Calculated properties

## GaAs (gallium(III) arsenide), Ga-site B complexed with a Ga monovacancy (BGa–VGa), charge 0, spin 3/2, about Cs symmetry, nucleus: As with 4 Ga at 2.45 to 2.47 Å, 8.35 Å from the atom with the most spin
hybrid DFT (HSE06) results
remark: the ground state is unsure; the isotropic part lacks core polarization; in a test radical the isotropic part was over 25% off the all-electron value
principal ⁷⁵As hyperfine value (smallest in size): 4.59 MHz
principal ⁷⁵As hyperfine value (middle in size): 5.00 MHz
principal ⁷⁵As hyperfine value (largest in size): 20.3 MHz